First-principles data

Within PBEsol, Au5AgGa in P4/mmm, #123 is found to have an energy of formation of -0.07 eV per atom.
Within HSE06, Mg2ZnAs2 in P3m1 (remark: doubtful: it includes the strain energy of another functional's geometry) is found to have an energy of formation of -0.59 eV per atom.
Li5AgSb2O8 in P-4, #81 was studied in AM05, where its energy of formation equals -1.42 eV per atom.
Ga3Al5 in Cmmm, #65 was studied in HSE06 (remark: doubtful: it relaxed to a cell whose proportions differ from the given one's by over 8%), where its energy of formation equals 0.04 eV per atom.